Compound & Symmetry & Functional & Plasma frequency [eV] & rms electron group velocity at E_F [×10⁵ m/s] & Product of resistivity and mean free path [×10⁻¹⁶ Ω m²] & Minimum plasma frequency [eV] & Largest intraband plasma frequency [eV] & ρ × λ (best axis) [×10⁻¹⁶ Ω m²] \\
\hline
Mg₁₆AgZn₁₂ & Cm & DFT (r2SCAN) & 4.35 & 6.39 & 18.0 & 4.01 & 4.52 & 16.9 \\
NbNiSi₂ & P4/nmm & DFT (r2SCAN) & 2.62 & 3.22 & 25.4 & 1.57 & 3.01 & 20.4 \\
ScTaGe & I4/mmm & DFT (r2SCAN) & 3.05 & 3.11 & 18.5 & 2.08 & 3.43 & 14.9 \\
Ti₂TaB₄ & Immm & DFT (r2SCAN) & 4.15 & 4.84 & 14.7 & 3.67 & 4.88 & 10.8 \\
Ti₂AlN & R3m & DFT (r2SCAN) & 3.89 & 4.19 & 14.2 & 2.92 & 4.29 & 12.6 \\
Sr₂Pd₄In₃ & Cmce & DFT (r2SCAN) & 3.61 & 4.89 & 20.2 & 3.40 & 3.95 & 17.2 \\
Pd2In2Al & P-3m1 & DFT (r2SCAN) & 5.88 & 10.0 & 15.0 & 5.11 & 6.22 & 13.7 \\
BiSb₂As & R3m & r2SCAN+rVV10 & 2.28 & 6.21 & 61.6 & 1.93 & 2.44 & 54.9 \\
Ni₃Al₅ & C2/c & DFT (r2SCAN) & 4.46 & 6.67 & 17.3 & 3.94 & 4.74 & 15.3 \\
Nb₃Ru₄Sn & Pmma & DFT (r2SCAN) & 2.88 & 2.46 & 16.2 & 2.68 & 3.02 & 15.5 \\
LaZn & Pmma & DFT (r2SCAN) & 4.06 & 4.00 & 13.8 & 3.56 & 4.38 & 12.0 \\
YRhPtSi₂ & I4̄m2 & DFT (r2SCAN) & 3.97 & 4.63 & 16.3 & 3.35 & 4.99 & 11.1 \\
BaZn₂Ge₂ & I4/mmm & DFT (r2SCAN) & 6.11 & 10.1 & 14.2 & 4.07 & 6.91 & 11.8 \\
La₆Sb₂PTe₃ & C2/m & r2SCAN+rVV10 & 2.58 & 4.43 & 35.0 & 2.31 & 2.80 & 29.9 \\
Ca4In3Sn & P4/mmm & DFT (r2SCAN) & 5.62 & 8.97 & 14.4 & 5.28 & 5.78 & 13.5 \\
La4CuZn3 & P4/mmm & DFT (r2SCAN) & 4.03 & 4.16 & 15.9 & 3.16 & 4.40 & 13.5 \\